indium zinc oxide (amorphous, 1 In per 1 Zn), In atom (bonded to 6 O at 2.10 to 2.49 Å), defect-free quenched configuration #3
functional: HSE06 on r2SCAN geometries
remark: such values missed their lab check, which had only other elements; a learned potential made the glass
quadrupole coupling C_Q of ¹¹⁵In: -236 MHz

amorphous multicomponent oxide with In, Ga and Zn cations in a mole ratio of 2:1:1, In atom (bonded to 6 O at 2.10 to 2.40 Å), defect-free quenched configuration #4
functional: r2SCAN with semicore states
remark: such values missed their lab check, which had only other elements; a learned potential made the glass
quadrupole coupling C_Q of ¹¹⁵In: -82 MHz

amorphous InGaZnO4 of low density (4.75 g/cm³), In atom (bonded to 5 O; 3.56 Å from the defect) at an O vacancy holding one H (charge +1; as H on metal; the missing O was bonded to 1 In, 1 Ga and 1 Zn; nearest metals In at 2.0 Å, Zn at 2.0 Å, Ga at 3.4 Å, In at 3.6 Å and Zn at 4.1 Å)
functional: HSE06 on r2SCAN geometries
remark: such values missed their lab check, which had only other elements; a learned potential made the glass; the sign means little, as η is near 1
quadrupole coupling C_Q of ¹¹⁵In: 113 MHz

amorphous multicomponent oxide with In, Ga and Zn cations in a mole ratio of 2:2:1, In atom (bonded to 6 O; 2.94 Å from the defect) at interstitial H (charge +1; as a hydroxyl; nearest metals Ga at 2.4 Å, Ga at 2.4 Å, In at 2.9 Å, In at 3.1 Å and Ga at 3.1 Å)
functional: HSE06 on r2SCAN geometries
remark: such values missed their lab check, which had only other elements; a learned potential made the glass
quadrupole coupling C_Q of ¹¹⁵In: -148 MHz

indium zinc oxide (amorphous, 1 In per 5 Zn), In atom (with a share of the trapped electrons; neighbours O at 2.08, 2.13 and 2.18 Å; nearest metal In at 2.98 Å; 1.76 Å from the defect) at an O vacancy (charge 0; the missing O was bonded to 3 In; nearest metals In at 1.8 Å, In at 1.9 Å, In at 2.3 Å, Zn at 3.1 Å and Zn at 3.2 Å)
functional: LAK on r2SCAN geometries
remark: such values missed their lab check, which had only other elements; a learned potential made the glass
quadrupole coupling C_Q of ¹¹⁵In: -227 MHz
field-gradient asymmetry η: 0.82

amorphous In-Ga-Zn oxide (In:Ga:Zn = 3:1:1), In atom (bonded to 6 O; 3.51 Å from the defect) at an O vacancy (charge 0; the missing O was bonded to 2 In and 1 Ga; nearest metals Ga at 1.6 Å, In at 1.9 Å, In at 2.6 Å, In at 3.5 Å and In at 3.7 Å)
functional: DFT (r2SCAN)
remark: such values missed their lab check, which had only other elements; a learned potential made the glass; it may ionize in a larger cell
quadrupole coupling C_Q of ¹¹⁵In: 170 MHz
field-gradient asymmetry η: 0.72

indium zinc oxide (amorphous, 5 In per 1 Zn), In atom (bonded to 5 O; 2.67 Å from the defect) at an O vacancy (charge +2; the missing O was bonded to 4 In; nearest metals In at 2.3 Å, In at 2.5 Å, In at 2.6 Å, In at 2.7 Å and Zn at 3.2 Å)
functional: DFT (r2SCAN)
remark: such values missed their lab check, which had only other elements; a learned potential made the glass
quadrupole coupling C_Q of ¹¹⁵In: 311 MHz
field-gradient asymmetry η: 0.36

amorphous In-Ga-Zn oxide (In:Ga:Zn = 5:1:3), In atom (bonded to 5 O; 3.09 Å from the defect) at interstitial H (charge +1; as a hydroxyl; nearest metals Zn at 2.4 Å, In at 2.6 Å, Ga at 2.6 Å, In at 2.8 Å and In at 3.1 Å)
functional: HSE06 on r2SCAN geometries
remark: such values missed their lab check, which had only other elements; a learned potential made the glass
quadrupole coupling C_Q of ¹¹⁵In: 229 MHz

indium zinc oxide (amorphous, 1 In per 2 Zn), In atom (bonded to 6 O; 2.81 Å from the defect) at interstitial H (charge +1; as a hydroxyl; nearest metals Zn at 2.4 Å, Zn at 2.6 Å, Zn at 2.6 Å, In at 2.7 Å and In at 2.8 Å)
functional: LAK on r2SCAN geometries
remark: such values missed their lab check, which had only other elements; a learned potential made the glass
quadrupole coupling C_Q of ¹¹⁵In: -259 MHz

indium gallium oxide (amorphous, 1 In per 1 Ga), In atom (bonded to 5 O at 2.03 to 2.31 Å), defect-free quenched configuration #4
functional: LAK on r2SCAN geometries
remark: such values missed their lab check, which had only other elements; a learned potential made the glass
quadrupole coupling C_Q of ¹¹⁵In: -363 MHz

amorphous multicomponent oxide with In, Ga and Zn cations in a mole ratio of 10:1:1, In atom (bonded to 6 O at 2.10 to 2.52 Å), defect-free quenched configuration #4
functional: r2SCAN with semicore states
remark: such values missed their lab check, which had only other elements; a learned potential made the glass
quadrupole coupling C_Q of ¹¹⁵In: 246 MHz

indium gallium oxide (amorphous, 3 In per 1 Ga), In atom (with a share of the trapped electrons; neighbours O at 2.10, 2.14 and 2.19 Å; nearest metal Ga at 2.64 Å; 2.02 Å from the defect) at an O vacancy (charge 0; the missing O was bonded to 1 In and 2 Ga; nearest metals Ga at 2.0 Å, In at 2.0 Å, Ga at 2.7 Å, Ga at 3.2 Å and In at 3.5 Å)
functional: DFT (r2SCAN)
remark: such values missed their lab check, which had only other elements; a learned potential made the glass
quadrupole coupling C_Q of ¹¹⁵In: -392 MHz
field-gradient asymmetry η: 0.21

amorphous In-Ga oxide (In:Ga = 2:1), In atom (neighbours O at 2.07, 2.10, 2.18, 2.24 and 2.26 Å; nearest metal Ga at 3.08 Å; 3.68 Å from the defect) at interstitial H (charge +1; as a hydroxyl; nearest metals Ga at 2.3 Å, Ga at 2.5 Å, In at 2.7 Å, In at 3.1 Å and In at 3.3 Å)
functional: DFT (r2SCAN)
remark: such values missed their lab check, which had only other elements; a learned potential made the glass; includes a lasting rearrangement of the glass
quadrupole coupling C_Q of ¹¹⁵In: 169 MHz
field-gradient asymmetry η: 0.36

amorphous multicomponent oxide with In, Ga and Zn cations in a mole ratio of 4:2:3, In atom (neighbours O at 2.01, 2.03, 2.11 and 2.11 Å; nearest metal Zn at 3.20 Å; 2.57 Å from the defect) at an O vacancy (charge +2; the missing O was bonded to 2 In and 1 Zn; nearest metals Zn at 2.0 Å, In at 2.4 Å, In at 2.6 Å, In at 3.1 Å and Zn at 3.1 Å)
functional: HSE06 on r2SCAN geometries
remark: such values missed their lab check, which had only other elements; a learned potential made the glass
quadrupole coupling C_Q of ¹¹⁵In: 345 MHz
field-gradient asymmetry η: 0.42

amorphous multicomponent oxide with In, Ga and Zn cations in a mole ratio of 5:1:6, In atom (with a share of the trapped electrons; neighbours O at 2.07, 2.11, 2.16 and 2.29 Å; nearest metal Zn at 2.69 Å; 2.02 Å from the defect) at an O vacancy (charge 0; the missing O was bonded to 2 In and 2 Zn; nearest metals Zn at 1.7 Å, In at 1.8 Å, In at 2.0 Å, Zn at 2.4 Å and Zn at 3.1 Å)
functional: DFT (r2SCAN)
remark: such values missed their lab check, which had only other elements; a learned potential made the glass
quadrupole coupling C_Q of ¹¹⁵In: -204 MHz
field-gradient asymmetry η: 0.78

amorphous In-Ga-Zn oxide (In:Ga:Zn = 1:3:6), In atom (bonded to 5 O; 2.80 Å from the defect) at interstitial H (charge -1; as a hydroxyl; nearest metals Zn at 2.4 Å, Zn at 2.4 Å, Zn at 2.6 Å, Ga at 2.7 Å and Ga at 2.8 Å)
functional: HSE06 on r2SCAN geometries
remark: such values missed their lab check, which had only other elements; a learned potential made the glass; metals trap two of the electrons, and in HSE06 such forms are almost never as stable as charge +1; includes a lasting rearrangement of the glass
quadrupole coupling C_Q of ¹¹⁵In: 142 MHz

amorphous multicomponent oxide with In, Ga and Zn cations in a mole ratio of 1:2:1, In atom (bonded to 5 O; 3.52 Å from the defect) at an O vacancy (charge +2; the missing O was bonded to 1 In and 2 Ga; nearest metals Ga at 2.0 Å, In at 2.4 Å, Ga at 2.6 Å, Zn at 2.6 Å and In at 3.2 Å)
functional: DFT (r2SCAN)
remark: such values missed their lab check, which had only other elements; a learned potential made the glass; includes a lasting rearrangement of the glass
quadrupole coupling C_Q of ¹¹⁵In: 135 MHz
field-gradient asymmetry η: 0.34

amorphous In-Ga-Zn oxide (In:Ga:Zn = 2:1:2), In atom (bonded to 6 O; 3.84 Å from the defect) at an O vacancy (charge 0; the missing O was bonded to 3 In; nearest metals In at 1.8 Å, In at 1.9 Å, In at 2.5 Å, In at 3.2 Å and Zn at 3.5 Å)
functional: HSE06 on r2SCAN geometries
remark: such values missed their lab check, which had only other elements; a learned potential made the glass
quadrupole coupling C_Q of ¹¹⁵In: -313 MHz

amorphous In-Ga-Zn oxide (In:Ga:Zn = 1:1:2), In atom (bonded to 5 O at 2.09 to 2.37 Å), defect-free, quenched sample 3
functional: LAK on r2SCAN geometries
remark: such values missed their lab check, which had only other elements; a learned potential made the glass
quadrupole coupling C_Q of ¹¹⁵In: -230 MHz

amorphous multicomponent oxide with In, Ga and Zn cations in a mole ratio of 1:1:4, In atom (bonded to 6 O; 3.50 Å from the defect) at an O vacancy (charge +2; the missing O was bonded to 1 In, 1 Ga and 1 Zn; nearest metals In at 2.3 Å, Zn at 2.5 Å, Ga at 2.7 Å, In at 3.4 Å and In at 3.5 Å)
functional: LAK on r2SCAN geometries
remark: such values missed their lab check, which had only other elements; a learned potential made the glass
quadrupole coupling C_Q of ¹¹⁵In: 105 MHz

glassy In<sub>2</sub>O<sub>3</sub>, In atom (bonded to 5 O at 2.08 to 2.24 Å), defect-free quenched configuration #1
functional: LAK on r2SCAN geometries
remark: such values missed their lab check, which had only other elements; a learned potential made the glass; the sign means little, as η is near 1
quadrupole coupling C_Q of ¹¹⁵In: -267 MHz

amorphous In-Ga-Zn oxide (In:Ga:Zn = 2:3:1), In atom (bonded to 5 O at 2.04 to 2.25 Å), defect-free, quenched sample 2
functional: r2SCAN with semicore states
remark: such values missed their lab check, which had only other elements; a learned potential made the glass
quadrupole coupling C_Q of ¹¹⁵In: 157 MHz

amorphous multicomponent oxide with In, Ga and Zn cations in a mole ratio of 3:1:2, In atom (bonded to 4 O; 3.06 Å from the defect) at interstitial H (charge -1; as a hydroxyl; nearest metals In at 2.6 Å, In at 2.7 Å, In at 3.0 Å, In at 3.0 Å and In at 3.1 Å)
functional: HSE06 on r2SCAN geometries
remark: such values missed their lab check, which had only other elements; a learned potential made the glass; the structure isn't a minimum in HSE06; it may ionize in a larger cell; metals trap two of the electrons, and in HSE06 such forms are almost never as stable as charge +1; includes a lasting rearrangement of the glass
quadrupole coupling C_Q of ¹¹⁵In: -504 MHz